Crystal; Space group; System; Method; Remark; Result
B4P2AsSb; Pmm2; -; PBEsol; doubtful; "mean clamped-ion dielectric constant 10.40; isotropic average of the lattice thermal conductivity tensor at room temperature 178.9 W/mK; average κ_L at room temperature (isotopically pure) 213.6 W/mK; n_avg (long-wavelength limit, mean over directions) 3.226"
BeZn3SeS3; Pmm2; -; r2SCAN; -; "mean clamped-ion dielectric constant 5.516; n_avg (long-wavelength limit, mean over directions) 2.349"
ZnAl2SnN4; Pm; -; PBEsol; doubtful; "mean clamped-ion dielectric constant 6.128; n_avg (long-wavelength limit, mean over directions) 2.475"
RbK4CuO2Te; P4/mmm; -; PBEsol; doubtful; "mean clamped-ion dielectric constant 3.493; n_avg (long-wavelength limit, mean over directions) 1.869"
MgCdO2; R3m; -; EV93; doubtful; "mean clamped-ion dielectric constant 4.001; n_avg (long-wavelength limit, mean over directions) 2.000"
Cs3RbCu2P2; Pm; -; r²SCAN+D3(BJ); doubtful; "mean clamped-ion dielectric constant 6.091; n_avg (long-wavelength limit, mean over directions) 2.468"
Au2GeSiS4; Fmm2; -; SOGGA; doubtful; "mean clamped-ion dielectric constant 11.13; n_avg (long-wavelength limit, mean over directions) 3.336"
KNaGe2H6; Pm; -; PBEsol+D3(BJ); -; "mean clamped-ion dielectric constant 4.105; n_avg (long-wavelength limit, mean over directions) 2.026"
Na2TeSOF4; Cm; -; PBEsol; -; "mean clamped-ion dielectric constant 2.660; n_avg (long-wavelength limit, mean over directions) 1.631"
In2AlGaTe6; P1; -; EV93; doubtful; "mean clamped-ion dielectric constant 9.543; n_avg (long-wavelength limit, mean over directions) 3.089"
KSrI3; Cmcm; -; r2SCAN; -; "mean clamped-ion dielectric constant 3.166; n_avg (long-wavelength limit, mean over directions) 1.779"
Au2HgSnSSe3; Cm; -; r2SCAN; doubtful; "mean clamped-ion dielectric constant 9.519; n_avg (long-wavelength limit, mean over directions) 3.085"
Cs2GeF2Cl4; I4/mmm; at 1 GPa; r2SCAN; -; "mean clamped-ion dielectric constant 2.571; n_avg (long-wavelength limit, mean over directions) 1.604; birefringence n_∥ − n_⊥ relative to the optic axis -0.061"
KCuTe; P-6m2; -; PBEsol; doubtful; "mean clamped-ion dielectric constant 8.261; isotropic average of the lattice thermal conductivity tensor at room temperature 3.081 W/mK; lattice thermal conductivity κ_⊥ (normal to c) at room temperature 4.067 W/mK; lattice contribution to the c-axis thermal conductivity at room temperature 1.109 W/mK; average κ_L at room temperature (isotopically pure) 3.123 W/mK; n_avg (long-wavelength limit, mean over directions) 2.874"
CaCl4; P-1; -; PBEsol; -; "mean clamped-ion dielectric constant 3.890; n_avg (long-wavelength limit, mean over directions) 1.972"
K2In2SiGe3O12; P1; -; r²SCAN+D3(BJ); -; "mean clamped-ion dielectric constant 3.185; n_avg (long-wavelength limit, mean over directions) 1.785"